Simulation summary

When a substitutional Sb impurity at the Te site (Sb_Te) (site 2 of 2) in Mo2SSe2Te [#8] (1 in 4) is calculated with r2SCAN+D3(BJ), the substitution energy E_sub is 1.28 eV.
When a (11-20) slab of FeIr2Pd [#166] (4.0 Å film) is calculated with r²SCAN (remark: doubtful: it includes the strain energy of another functional's geometry), the surface energy γ is 2.47 J/m2.
We ran GGA-PBEsol on a substitutional O impurity at the N site (O_N) in YZr4N4 [#87] (1 in 16) and found that its mean density of states in a window of roughly ±0.4 eV centred on EF is 0.349 states/eV per atom.
We ran r²SCAN on the (010) surface of SrZnSb2 [Pnma] (10.9 Å film) and found that its mean NN distance is 2.930 Å, its separation of the film's two opposite outermost atomic planes is 9.252 Å and its smallest interatomic separation is 2.596 Å.
When a substitutional Se impurity at the As site (Se_As) in InAl3AsSb3 [#1] (1 in 4) is calculated with revTPSS, the theoretical largest spacing between adjacent energy levels near the Fermi level is 0.398 eV and the theoretical occupied-unoccupied gap is 0.000 eV.
When a neutral Co vacancy (V_Co) (site 4 of 7) in Co13Ni3 [#38] (32-atom cell) is calculated with vdW-DF2, the mean density of states in a window of roughly ±0.4 eV centred on EF is 1.102 states/eV per atom, the spin polarization P close to the Fermi level is -55.79 %, the total spin magnetic moment of the cell is 43.28 μ_B and the highest spin moment of any atom is 1.638 μ_B.
We ran rVV10 on a 2D form of NiTeS [#156] (1 layer) and found that its heat of formation is -0.07 eV/atom.
We ran HISS on a substitutional Zr impurity at the Hf site (Zr_Hf) (14-fold site) in Hf4O [#221] (1 in 32) and found that its mean density of states in a window of roughly ±0.4 eV centred on EF is 0.447 states/eV per atom.